Calculated properties

trigonal Co6FePd (space group P3m1, #156) | PBEsol | lattice parameter a 2.515 Å | cell parameter along the c axis 16.26 Å | theoretical density 9.616 g/cm^3 | average nearest-neighbor distance 2.438 Å | minimum nearest-neighbour distance 2.407 Å
tetragonal PdSr2 (space group I4/mcm, #140), (100) face, 11.1 Å slab | HSE06 | work function φ 2.36 eV